Crystal, Symmetry, Theory, Remark, Calculated band gap E_g [eV]
BaSb2O4, Pccn, HSE06, -, 2.52
CsLaTe2, R-3m, HSE06, -, 2.21
As2BeNa2, P-421m, HSEsol, -, 1.12
Cs3MnS4, P-421c, PBE, -, 0.95
CaGaN3Si, Cc, an optimally tuned hybrid with spin-orbit coupling, -, 5.35
Cs2Li2O4Sn, P-1, evGW0, -, 5.62
Rb2Se3Zr, C2/c, HSEsol, -, 2.07
Al2Se4Sn, Cccm, HSE06, -, 2.34
CsF3O3Sn2, F222, r²SCAN, -, 2.67
Ba3Nb4O13, I4/mmm, r²SCAN, -, 1.00
KScBr4, Pmmn, r²SCAN, -, 2.79
Br3CsV, P63/mmc, r²SCAN+U, -, 3.17
TaNSe, P213, DD-r²SCANH with spin-orbit coupling, -, 1.74
Au3Se2Tl, P-3m1, HSE06, -, 1.23
C2I3O2Os, P1, r²SCAN+D3, -, 1.02
HoNaS2, R-3m, HSE06, 4f levels left out, 3.14